Simulation summary

r2SCAN+rVV10 gives Pca2₁ Hf0.5Zr0.5O2 with 3.12% Te on the cation sites (zero pressure, one Zr16Hf15TeO64 SQS) a mass density ρ of 8.150 g/cc and an effective polar-mode frequency of 305 cm⁻¹. rev-vdW-DF2 gives the reaction cod* → cyclo[CH2CH2CHCHCH2CHCHCH]* + H* on Cu(111) (cod: 1,5-cyclooctadiene) (remark: this method missed its lab check) an E_TS − E_IS, with the adsorbed reactant as initial state of 1.00 eV and a transition-state energy referenced to the vapor-phase reactant of 0.30 eV.